First-principles data

Task: estimate the DFT-HSE06 result for an Y–C defect pair (YZr–CO) in monoclinic zirconium dioxide in P21/c (charge +2, spin 1/2, on the O site with 3 Zr at a mean 2.09 Å, about C1 symmetry, nucleus: O with 1 C at 1.37 Å, 1 Zr at 2.15 Å and 1 Y at 2.30 Å, 1.37 Å from the atom with the most spin).
Answer: ¹⁷O HFC principal value Aii (lowest in magnitude) 6.89 MHz, intermediate-magnitude principal value of the ¹⁷O hyperfine tensor 8.54 MHz, largest-magnitude principal value of the ¹⁷O hyperfine tensor -55.4 MHz and core-polarisation term of the isotropic ¹⁷O HFCC 16.4 MHz

Task: estimate the DFT-HSE06 result for a Si–Hf defect pair (SiAl–HfAl) in corundum (aluminum oxide) (charge +1, spin 1/2, about C3 symmetry, nucleus: O with 2 Al at 1.80 to 1.81 Å and 1 Hf at 2.04 Å, 2.39 Å from the atom with the most spin, mean of 3 alike) (remark: this charge is never the stable one).
Answer: ¹⁷O HFC principal value Aii (lowest in magnitude) -46.9 MHz, intermediate-magnitude principal value of the ¹⁷O hyperfine tensor -47.3 MHz, largest-magnitude principal value of the ¹⁷O hyperfine tensor -98.2 MHz and core-polarisation term of the isotropic ¹⁷O HFCC 13.2 MHz

Q: What does DFT-HSE06 give for a Ti–Sn defect pair (TiHf–SnHf) in monoclinic hafnia (charge -1, spin 1/2, about C1 symmetry, nucleus: O with 1 Hf at 2.01 Å, 1 Sn at 2.02 Å and 1 Ti at 2.06 Å, 2.06 Å from the atom with the most spin)?
A: The ¹⁷O HFC principal value Aii (lowest in magnitude) is 1.65 MHz, the intermediate-magnitude principal value of the ¹⁷O hyperfine tensor is 3.19 MHz, the largest-magnitude principal value of the ¹⁷O hyperfine tensor is 3.90 MHz and the core-polarisation term of the isotropic ¹⁷O HFCC is -1.25 MHz.